DFT results

Within r²SCAN, a Ga atom (bonded to 4 O; 2.05 Å from the defect) at an O vacancy (charge +2; the missing O was bonded to 2 In, 1 Ga and 1 Zn; nearest metals Ga at 2.1 Å, In at 2.4 Å, Zn at 2.6 Å, In at 2.8 Å and Zn at 3.2 Å) in amorphous InGaZnO4 (remark: not checked against measurements; a learned potential made the glass; includes a lasting rearrangement of the glass; without the cell's charged background, about 0.2 eV higher per unit of positive charge; with the core hole its sign may differ) is found to have an initial-state contribution to the Ga 1s binding energy shift from the average over Ga atoms in the defect-free film of 0.13 eV and an initial-state Ga 1s core-level binding energy shift relative to the same atom in the defect-free structure of 0.18 eV.
an unsupported (01-12) slab of corundum-type α-Al<sub>2</sub>O<sub>3</sub> (space group R-3c) containing 8 cation layers (indexed with a = 4.8 Å, b = 4.8 Å, c = 13.0 Å, clean slab biaxially strained by -2%) was studied in r2SCAN+rVV10 (remark: not checked against measurements), where its mean bond length of surface oxygen with 3 cation neighbours equals 1.84 Å, its average Bader charge of 3-fold coordinated surface O equals -1.64 e, its mean bond length of surface oxygen with 4 cation neighbours equals 1.90 Å and its average Bader charge of 4-fold coordinated surface O equals -1.68 e.
An O atom (bonded to C, and to Zr of the surface) of intact adsorbed acetic acid on pristine monoclinic ZrO<sub>2</sub>(-111) (adsorbed at an areal density of 0.75/nm²) was studied in PBEsol ΔSCF on r2SCAN+rVV10 geometries (remark: its lab check passed, but had no case like this; at best metastable, as a reacted form is lower), where its O 1s core ionization energy (relative to the vacuum level of the surface with no adsorbate, calibrated using one experimental peak) equals 536.43 eV and its O 1s CLS relative to the substrate component equals 1.09 eV.
the gas-phase dissociative electron attachment e⁻ + GaMe(SH) → Ga(SH)⁻ + CH3 was studied in CCSD(T)//ωB97X-D3(BJ) (remark: not checked against measurements), where its thermochemical threshold at 0 K equals 0.83 eV.
Within detailed balance with unit sticking on rev-vdW-DF2, Al(N(CH<sub>3</sub>)<sub>2</sub>)2Cl* on γ-TiAl(110) with Al termination (remark: this method missed its lab check on binding energies) is found to have a log10 of the thermal desorption rate constant k<sub>des</sub> in s⁻¹ at 200 °C of -9.5, a log10 of the thermal desorption rate constant k<sub>des</sub> in s⁻¹ at 300 °C of -4.4 and a log10 of the thermal desorption rate constant k<sub>des</sub> in s⁻¹ at 400 °C of -0.9.
Pentakis(dimethylamido)tantalum adsorbed on a-HfO<sub>2</sub> (6.7 OH/nm²) (1.19 nm² supercell) was studied in transition-state theory on rev-vdW-DF2//r2SCAN+rVV10 (remark: not checked against measurements; a lower, reacted state exists; one patch of a glass that a learned potential made), where its Arrhenius activation energy of molecular desorption at 250 °C equals 1.01 eV, its lg(k<sub>des</sub>/s⁻¹), molecular desorption, T = 150 °C equals 8.1, its lg(k<sub>des</sub>/s⁻¹), molecular desorption, T = 250 °C equals 10.5, its lg(k<sub>des</sub>/s⁻¹), molecular desorption, T = 350 °C equals 12.0 and its lg(k<sub>des</sub>/s⁻¹), molecular desorption, T = 450 °C equals 13.1.
The reaction O-H* + TaCl5 → O-TaCl4* + HCl on a-SiO<sub>2</sub> (4.1 OH/nm²) (1.45 nm² supercell) was studied in rev-vdW-DF2//r2SCAN+rVV10 (remark: r2SCAN+rVV10 missed its lab check on barriers; a lower path may exist; one patch of a glass that a learned potential made; the saddle may be that of another motion; the slab has a lower form), where its activation energy E<sub>a</sub> referenced to the adsorbed state equals 0.72 eV and its saddle-point energy relative to the isolated reactants equals -0.28 eV.
Within RPBE//rev-vdW-DF2, the reaction Al(CH3)Cl* → AlCl* + CH3* on Al-terminated Al3Ti(110) is found to have an activation energy (E<sub>a</sub>) relative to the adsorbed reactant state of 0.45 eV.
aqueous [Zn(C4H5NO4)(H2O)3] (octahedral, singlet, ligand bound by 1 amine N and 2 carboxyl O; ligand, in any protonation state: iminodiacetate) was studied in B3LYP-D4/C-PCM with no outer waters, where its internuclear distance between the most positively charged H and the O bonded to it equals 0.971 Å, its vibrational ZPE equals 455.0 kJ mol⁻¹ and its number of atoms directly bonded to the zinc atom equals 6.
The etch step (*Ge)2(*GeH)GeH + HF(g) + H2O(g) → (*Ge)2(*GeH)GeF + H2(g) + H2O(g) (HF replacing H, with H2O as the proton's relay) on Ge(100)-(2×1), with one H on each dimer atom (1.28 nm² cell) was studied in r2SCAN+rVV10, where its length of the new germanium–fluorine bond in the reaction product equals 1.77 Å.
Within r2SCAN+rVV10//rev-vdW-DF2, OCHC(O)O* → CHC(O)O* + O* on Cu(111) (remark: not checked against measurements) is found to have a ΔE of reaction with adsorbates at infinite separation of 0.57 eV.
the Si site occupied by Al in a stack of amorphous SiO<sub>2</sub> between two Mo(110) contacts with an extra 1.8 O per nm² (interface 1, a-SiO<sub>2</sub> side, 3.2 Å from the electrode's surface plane, site bonded to 4 O, 8.9×10¹³ /cm²) was studied in HSE (remark: one site in one model), where its Bader electrons gained by the electrode from the defect equals -0.36 and its QTAIM atomic charge of Al equals 2.57 e.
Within r2SCAN+rVV10, a C atom (in C2H5; bonded to 2 H and C, and to Ir of the surface) of reacted ZnEt2 (split into C2H5Zn (on Ir) and C2H5 (on Ir)) on (111) surface of iridium with 25% of its fcc hollows occupied by oxygen in a 2×2 superstructure (adsorbed at an areal density of 0.98/nm²) (remark: other products may be lower) is found to have an interatomic distance between bonded C and H atoms of 1.09 Å, an internuclear distance of the carbon-carbon bond of 1.51 Å, a length of the C-Ir bond to the substrate of 2.13 Å and a height z (z = 0 at the top heavy atom of the adsorbate-free surface) of 1.0 Å.
Within HSE, O-vacancy defect near the interface of an amorphous HfO<sub>2</sub> film on amorphous InGa<sub>3</sub>Zn<sub>2</sub>O<sub>8</sub> (z = 2.0 Å into amorphous HfO<sub>2</sub>, with z = 0 at interface 1) (remark: one site in one model; one charge is only metastable; this method missed its lab check) is found to have an ε(+1/0) − E<sub>VBM</sub>, a-InGa<sub>3</sub>Zn<sub>2</sub>O<sub>8</sub> of 4.06 eV.
the gas-phase formation of HfCl<sub>3</sub>I and SiH<sub>2</sub>ClI from HfCl<sub>4</sub> and SiH<sub>2</sub>I<sub>2</sub> via ligand exchange was studied in ωB97X-D3(BJ), where its reaction entropy ΔS<sub>r</sub> (298 K, 1 bar) equals 14.5 J/(mol K) and its change in zero-point energy on reaction equals 0.8 kJ mol⁻¹.
Within HSE06 (partly with r2SCAN force constants) + T-matrix and Boltzmann transport, a Be<sub>Zn</sub> center in wurtzite zinc(II) oxide [P6<sub>3</sub>mc] (charge q = 0, n<sub>def</sub> = 1×10²⁰ cm⁻³) (remark: the same calculation in r2SCAN missed its lab check) is found to have an average phonon-defect scattering rate at 1.5 THz due to force-constant changes only of 1.0 ns⁻¹, an average phonon-defect scattering rate at 2 THz due to force-constant changes only of 2.6 ns⁻¹, an average phonon-defect scattering rate at 3 THz due to force-constant changes only of 17 ns⁻¹ and an average phonon-defect scattering rate at 4 THz due to force-constant changes only of 35 ns⁻¹.
Within GGA-PBEsol, monoclinic (P21/c) HfO2 with Zr on 25% of the cation sites, with the dopants filling adjacent cation planes in turn, normal to the polar phase's b axis (stress-free, Hf24Zr8O64 cell) is found to have a smallest of the three pseudocubic lattice parameters of 5.107 Å, a length of the middle pseudocubic axis of 5.182 Å and a longest pseudocubic lattice parameter of 5.280 Å.
A Ga atom (bonded to 5 O; 3.40 Å from the defect) at interstitial H (charge -1; as H on metal; nearest metals Ga at 1.7 Å, Ga at 2.0 Å, Ga at 2.2 Å, Ga at 2.7 Å and Ga at 2.9 Å) in gallium zinc oxide (amorphous, 5 Ga per 1 Zn) was studied in HSE06 on r2SCAN geometries (remark: such values missed their lab check; a learned potential made the glass; usually not the lowest form at this charge), where its ⁷¹Ga NMR quadrupolar coupling parameter C_Q equals 15.6 MHz.
The etch step *CoBr + *Br → CoBr2(g) (the Co is an adatom, and takes Br from the terrace) on Co(0001) with 4.8×10¹⁴ Br/cm² on its terrace (0.84 nm² surface cell) was studied in rev-vdW-DF2//r2SCAN+rVV10 (remark: not checked against measurements), where its reaction energy to the most stable adsorbed product state found equals -0.28 eV.
Within B2GP-PLYP-D3(BJ)//ωB97X-D3(BJ), the gas-phase dissociative ionization e⁻ + C6F12O → i-C3F7⁺ + CF3CF2CO + 2 e⁻ (parent molecule: perfluoro(2-methyl-3-pentanone)) (remark: this method's mean absolute error is over its lab check's limit) is found to have a thermochemical threshold at 0 K of 13.18 eV.
The reaction HfCl4 → HfCl3* + Cl* (dissociative adsorption) on bare hexagonal La2O3(0001) (1.20 nm² cell) was studied in ωB97M-V//r2SCAN+rVV10 (remark: r2SCAN+rVV10 missed its lab check on barriers; a lower path may exist; the saddle may be that of another motion), where its E<sub>a</sub> (relative to the adsorbed state) equals 0.81 eV, its energy of the transition state above the separated reactants equals -2.17 eV and its energy barrier of the reverse step equals 0.03 eV.
Within RPBE//rev-vdW-DF2, the reaction cyclo[C(CCH)CCHCHCH]* → cyclo[C(C)CCHCHCH]* + CH* on Al/Ni-terminated NiAl(110) (remark: not checked against measurements) is found to have a ΔE of reaction with adsorbates at infinite separation of 0.80 eV.
A B<sub>Si</sub> center in MnP-type nickel monosilicide [Pnma] was studied in GGA-PBEsol (remark: not checked against measurements), where its relaxation volume equals -6.2 Å3, its strain derivative of the formation energy under tensile biaxial strain in the (001) plane equals 131 meV/% and its strain derivative of the defect formation energy under uniaxial tension along [100] equals 1 meV/%.
Within r2SCAN+rVV10, one Cr atom on suspended single-layer 1H-MoTe<sub>2</sub> with one O substituting for Te on the upper side (remark: not checked against measurements; assumes that the spin changes freely) is found to have a penetration barrier through the sheet from the most stable site of 1.60 eV.
Within RPBE, the Cu vacancy on Al-terminated D513 Cu2Al3(0001) (top atoms shifted to the lowest form found in the cut's own cell) (remark: the same calculation in r2SCAN missed its lab check on pure metals' adatoms; its lowest form is Al vacancy plus Al on Cu's site; a lower path may exist; this form of the face wouldn't be stable in equilibrium) is found to have a migration energy E<sub>m</sub> of 1.35 eV, a diffusion activation energy including the defect formation energy, for the stoichiometric crystal at 300 °C of 1.89 eV and a saddle-point energy relative to the unreconstructed defect of 1.05 eV.
Within rev-vdW-DF2, H<sub>2</sub>* → 2 H* on Mo(111) (remark: not checked against measurements) is found to have a ΔE of reaction with adsorbates at infinite separation of -0.90 eV.
The removal of one surface atom as TiCl(g) on formerly bare TiN(100) after exchanging 1.4 N per nm² for Cl at 3 Cl per N (0.71 nm² surface cell) was studied in r2SCAN+rVV10 (remark: not checked against measurements; an upper bound), where its minimum removal energy over the sites sampled, any ligands coming from the surface equals 7.45 eV.
Within ωB97X-D3(BJ), gaseous Ta(O)Me⁻ (doublet, anion of: methyloxotantalum) is found to have a ZPE correction of 0.970 eV, a lowest harmonic frequency of 105 cm-1 and a largest harmonic wavenumber of 3110 cm-1.
the gas-phase dissociation BH2(CF3)⁻ → BH2 + CF3⁻ was studied in ωB97M-V//ωB97X-D3(BJ) (remark: not checked against measurements), where its reaction energy for dissociation at 0 K equals 3.61 eV.
Within PBE0-D3(BJ)//ωB97X-D3(BJ), the gas-phase dissociative electron attachment e⁻ + Ta(OEt)3 → Ta(OEt)2⁻ + OEt (remark: not checked against measurements; a ground state's spin is unsure; a structure keeps a stray imaginary mode) is found to have a thermochemical threshold at 0 K of 4.31 eV.
Within r2SCAN+rVV10, the reaction Si-N + H2 → Si-H + H-N of one molecule with one Si-N bond in a-SiN:H with 20 at.% H (Si<sub>44</sub>N<sub>62</sub>H<sub>26</sub> model) (at a typical 1.71 Å bond making Si–N–Si angles of 111° and 131°, target Si bonded to 4 N, leaving N to 3 Si) (remark: the glass is a bond-switching model; the attacked bond doesn't fully break) is found to have a zero-point vibrational energy correction to the reaction energy (isolated molecule and bare glass as reactants) of 0.29 eV.
Within r²SCAN, a Zn atom (neighbours O at 1.97, 2.02 and 2.07 Å; H at 1.61 Å; nearest metal Zn at 2.90 Å; 1.61 Å from the defect) at interstitial H (charge -1; as H on metal; nearest metals Zn at 1.6 Å, Zn at 1.9 Å, In at 2.9 Å, Zn at 3.0 Å and Zn at 3.0 Å) in indium zinc oxide (amorphous, 1 In per 3 Zn) (remark: not checked against measurements; a learned potential made the glass; usually not the lowest form at this charge; without the cell's charged background, about 0.2 eV higher per unit of positive charge; with the core hole its sign may differ) is found to have an initial-state contribution to the Zn 1s binding energy shift from the average over Zn atoms in the defect-free film of 0.72 eV and an initial-state Zn 1s core-level binding energy shift relative to the same atom in the defect-free structure of 0.26 eV.